DFT results

| formula | space group | functional | result |
|---|---|---|---|
| hexagonal Mg14FeSb | P-6m2 | DFT (r2SCAN) | Fe 3d PDOS at E_F (states/eV/Fe atom) 1.17; Sb 5s PDOS at E_F (states/eV/Sb atom) 0.016; Sb 5p PDOS at E_F (states/eV/Sb atom) 0.38 |
| Ni5SbSe2 | I4/mmm | r2SCAN+rVV10 | Ni 3d PDOS at E_F (states/eV/Ni atom) 0.74; Sb 5s PDOS at E_F (states/eV/Sb atom) 0.028; Sb 5p PDOS at E_F (states/eV/Sb atom) 0.32; Se 4p PDOS at E_F (states/eV/Se atom) 0.50 |
| triclinic AuAsSe | P1 | DFT (r2SCAN) | Au 5d PDOS at E_F (states/eV/Au atom) 0.096; As 4s PDOS at E_F (states/eV/As atom) 0.016; As 4p PDOS at E_F (states/eV/As atom) 0.28; Se 4p PDOS at E_F (states/eV/Se atom) 0.17 |
| orthorhombic Mn2Ni5Al | Fmmm | DFT (r2SCAN) | Mn 3d PDOS at E_F (states/eV/Mn atom) 0.26; Ni 3d PDOS at E_F (states/eV/Ni atom) 0.91; Al 3p PDOS at E_F (states/eV/Al atom) 0.18 |
| monoclinic Ag2IrO5 | C2/c | DFT (r2SCAN) | Ag 4d PDOS at E_F (states/eV/Ag atom) 0.24; Ir 5d PDOS at E_F (states/eV/Ir atom) 0.97; O 2p PDOS at E_F (states/eV/O atom) 0.32 |
| orthorhombic V5NiRu6 | Immm | DFT (r2SCAN) | V 3d PDOS at E_F (states/eV/V atom) 1.03; Ni 3d PDOS at E_F (states/eV/Ni atom) 1.14; Ru 4d PDOS at E_F (states/eV/Ru atom) 0.46 |
| TiNbCP | P-3m1 | DFT (r2SCAN) | Ti 3d PDOS at E_F (states/eV/Ti atom) 0.44; Nb 4d PDOS at E_F (states/eV/Nb atom) 0.27; C 2p PDOS at E_F (states/eV/C atom) 0.035; P 3p PDOS at E_F (states/eV/P atom) 0.068 |
| Sc5Cu2 | C2/c | DFT (r2SCAN) | Sc 3d PDOS at E_F (states/eV/Sc atom) 0.88; Cu 3d PDOS at E_F (states/eV/Cu atom) 0.061 |
| hexagonal Zr5SnSb3 | P63/mcm | DFT (r2SCAN) | Zr 4d PDOS at E_F (states/eV/Zr atom) 0.95; Sn 5s PDOS at E_F (states/eV/Sn atom) 0.011; Sn 5p PDOS at E_F (states/eV/Sn atom) 0.21; Sb 5s PDOS at E_F (states/eV/Sb atom) 0.015; Sb 5p PDOS at E_F (states/eV/Sb atom) 0.16 |
| orthorhombic As3P | Pmm2 | DFT (r2SCAN) | As 4s PDOS at E_F (states/eV/As atom) 0.012; As 4p PDOS at E_F (states/eV/As atom) 0.050; P 3p PDOS at E_F (states/eV/P atom) 0.045 |
| hexagonal V4GaC2S | P-6m2 | DFT (r2SCAN) | V 3d PDOS at E_F (states/eV/V atom) 1.18; Ga 4s PDOS at E_F (states/eV/Ga atom) 0.017; Ga 4p PDOS at E_F (states/eV/Ga atom) 0.14; C 2p PDOS at E_F (states/eV/C atom) 0.059; S 3p PDOS at E_F (states/eV/S atom) 0.099 |
| Y3Mg11 | Immm | DFT (r2SCAN) | Y 4d PDOS at E_F (states/eV/Y atom) 1.62 |
| Y2Ir5B2 | R-3m | DFT (r2SCAN) | Y 4d PDOS at E_F (states/eV/Y atom) 0.32; Ir 5d PDOS at E_F (states/eV/Ir atom) 0.37; B 2p PDOS at E_F (states/eV/B atom) 0.14 |
| orthorhombic TiRhGa2 | Cmcm | DFT (r2SCAN) | Ti 3d PDOS at E_F (states/eV/Ti atom) 1.11; Rh 4d PDOS at E_F (states/eV/Rh atom) 0.39; Ga 4s PDOS at E_F (states/eV/Ga atom) 0.015; Ga 4p PDOS at E_F (states/eV/Ga atom) 0.17 |
| orthorhombic V6IrGa | Amm2 | DFT (r2SCAN) | V 3d PDOS at E_F (states/eV/V atom) 0.42; Ir 5d PDOS at E_F (states/eV/Ir atom) 0.17; Ga 4s PDOS at E_F (states/eV/Ga atom) 0.006; Ga 4p PDOS at E_F (states/eV/Ga atom) 0.039 |
| YNi2Ir3 | P6/mmm | DFT (r2SCAN) | Y 4d PDOS at E_F (states/eV/Y atom) 0.22; Ni 3d PDOS at E_F (states/eV/Ni atom) 0.66; Ir 5d PDOS at E_F (states/eV/Ir atom) 0.89 |
| orthorhombic Ti3Rh | Cmcm | DFT (r2SCAN) | Ti 3d PDOS at E_F (states/eV/Ti atom) 0.66; Rh 4d PDOS at E_F (states/eV/Rh atom) 0.14 |
| orthorhombic Pd8InGe2 | Immm | DFT (r2SCAN) | Pd 4d PDOS at E_F (states/eV/Pd atom) 0.22; In 5s PDOS at E_F (states/eV/In atom) 0.077; In 5p PDOS at E_F (states/eV/In atom) 0.28; Ge 4s PDOS at E_F (states/eV/Ge atom) 0.064; Ge 4p PDOS at E_F (states/eV/Ge atom) 0.34 |
| orthorhombic ZrFeSi2 | Pnma | DFT (r2SCAN) | Zr 4d PDOS at E_F (states/eV/Zr atom) 0.30; Fe 3d PDOS at E_F (states/eV/Fe atom) 0.35; Si 3p PDOS at E_F (states/eV/Si atom) 0.048 |
| hexagonal Ti4AlC2P | P-6m2 | DFT (r2SCAN) | Ti 3d PDOS at E_F (states/eV/Ti atom) 0.83; Al 3p PDOS at E_F (states/eV/Al atom) 0.17; C 2p PDOS at E_F (states/eV/C atom) 0.056; P 3p PDOS at E_F (states/eV/P atom) 0.28 |
| MnRhIr2 | I-4m2 | DFT (r2SCAN) | Mn 3d PDOS at E_F (states/eV/Mn atom) 0.57; Rh 4d PDOS at E_F (states/eV/Rh atom) 0.92; Ir 5d PDOS at E_F (states/eV/Ir atom) 0.90 |
| hexagonal SrC8 | P6/mmm | DFT (r2SCAN) | Sr 4d PDOS at E_F (states/eV/Sr atom) 0.39; C 2p PDOS at E_F (states/eV/C atom) 0.16 |
| monoclinic Ba3Mg4In2 | C2/m | DFT (r2SCAN) | Ba 5d PDOS at E_F (states/eV/Ba atom) 0.87; In 5s PDOS at E_F (states/eV/In atom) 0.028; In 5p PDOS at E_F (states/eV/In atom) 1.34 |
| Sc3Ir2Ga4 | C2/m | DFT (r2SCAN) | Sc 3d PDOS at E_F (states/eV/Sc atom) 0.54; Ir 5d PDOS at E_F (states/eV/Ir atom) 0.38; Ga 4s PDOS at E_F (states/eV/Ga atom) 0.027; Ga 4p PDOS at E_F (states/eV/Ga atom) 0.30 |